First-principles data

antiparallel bilayer of GaSe-type AlSe on GaSe in AbbA CbbC stacking, sites lettered from the bottom, anions in capitals, strained to a common lattice | optB86b-vdW (remark: not checked against measurements) | E_VBM − E_vac (top side): -5.658 eV | conduction band minimum relative to the top vacuum level: -4.071 eV
bilayer of GaSe-type GaInTe2 (Te-Ga-In-Te from the bottom) in AbbA BaaB stacking, sites lettered from the bottom, anions in capitals | rev-vdW-DF2 with spin-orbit coupling (remark: not checked against measurements) | VBM with respect to the top-side vacuum level (at 0.14 of the way from Γ to M): -5.131 eV | share of the VBM partial charge density in layer 1 from the bottom: 39 % | share of the VBM partial charge density in layer 2 from the bottom: 61 % | M-valley conduction band edge E_c relative to the vacuum level on the upper side: -4.481 eV | contribution of layer 1 from the bottom to the conduction band minimum: 53 % | contribution of layer 2 from the bottom to the conduction band minimum: 47 %
bilayer of α-In2Se3-type Al2Te3 (fourfold side down) on α-In2Se3-type Al2Te3 (fourfold side up) in AcBbA BaAcB stacking, sites lettered from the bottom, anions in capitals | r2SCAN+rVV10 (remark: not checked against measurements) | VBM with respect to the top-side vacuum level (at 0.26 of the way from Γ to M): -5.856 eV | share of the VBM partial charge density in layer 1 from the bottom: 50 % | share of the VBM partial charge density in layer 2 from the bottom: 50 % | CBM with respect to the top-surface vacuum level (at 0.91 of the distance from Γ to M): -4.812 eV | contribution of layer 1 from the bottom to the conduction band minimum: 50 % | contribution of layer 2 from the bottom to the conduction band minimum: 50 %
an α-In2Se3-type monolayer of GaInSeTe2 (Te-Ga-Se-In-Te from the bottom), the polar form is the one with its fourfold metal below, in the reversed form with its fourfold metal above, on the polar form's lattice | PBEsol with spin-orbit coupling (remark: not checked against measurements) | valence band maximum at the Γ point with respect to the top-surface vacuum level: -4.673 eV | CBM with respect to the top-surface vacuum level (at 0.95 of the distance from Γ to M): -4.111 eV
AgLaP2Se6 monolayer with the CuInP2S6 prototype structure, relaxed from a polar start, dipole pointing down | LDA (remark: not checked against measurements) | E_VBM − E_vac (top side): -5.983 eV | conduction band minimum relative to the top vacuum level: -4.415 eV
bilayer of H-MoSTe (S-Mo-Te from the bottom) in AbA BaB stacking, sites lettered from the bottom, anions in capitals | LDA (remark: not checked against measurements; rough, as the gap is nearly or fully closed) | E_VBM − E_vac (top side): -3.581 eV | conduction band minimum relative to the top vacuum level: -3.544 eV
stack of two α-In2Se3-type In2S3 quintuple layers in the AcBbA BcCaB configuration with their tetrahedrally coordinated sides toward the van der Waals gap, under a vertical pressure of 1 GPa, sites lettered from the bottom, anions in capitals | LDA (remark: not checked against measurements; a layer's own planes slip at some shifts, so it may keep its form only by symmetry) | E_VBM − E_vac (top side): -7.173 eV | conduction band minimum relative to the top vacuum level: -6.247 eV
bilayer of GaSe-type Ga2SSe (S-Ga-Ga-Se from the bottom) on GaSe in AbbA CbbC stacking, sites lettered from the bottom, anions in capitals, strained to a common lattice | optB86b-vdW (remark: not checked against measurements) | E_VBM − E_vac (top side): -5.543 eV | conduction band minimum relative to the top vacuum level: -4.100 eV
ZrSSe (S-Zr-Se from the bottom) on SnS2 bilayer in AbC AbC stacking, sites lettered from the bottom, anions in capitals, strained to a common lattice | LDA (remark: not checked against measurements) | E_VBM − E_vac (top side): -5.905 eV | conduction band minimum relative to the top vacuum level: -5.628 eV
α-In2Se3-type In2SeTe2 QL, atomic order Se-In-Te-In-Te (bottom first), relaxed from a polar start, fourfold metal below and sixfold above | r2SCAN (remark: not checked against measurements; rough, as the gap is nearly or fully closed) | E_VBM − E_vac (top side): -5.612 eV | conduction band minimum relative to the top vacuum level: -5.516 eV
two-dimensional NbOBr2 monolayer with the NbOI2-type lattice, at -1% biaxial strain, relaxed from a polar start | r2SCAN+rVV10 (remark: not checked against measurements) | valence band maximum relative to the vacuum above (at X): -6.025 eV | E_CBM at Y w.r.t. the vacuum above the top surface: -4.954 eV
a 6-layer stack of WSe2 in AbA BcB CaC AbA BcB AbA stacking, sites lettered from the bottom, anions in capitals | rev-vdW-DF2 with spin-orbit coupling (remark: not checked against measurements) | valence band maximum at the Γ point with respect to the top-surface vacuum level: -5.021 eV | share of the VBM partial charge density in layer 1 from the bottom: 0.00 % | share of the VBM partial charge density in layer 2 from the bottom: 2 % | share of the VBM partial charge density in layer 3 from the bottom: 10 % | share of the VBM partial charge density in layer 4 from the bottom: 34 % | share of the VBM partial charge density in layer 5 from the bottom: 44 %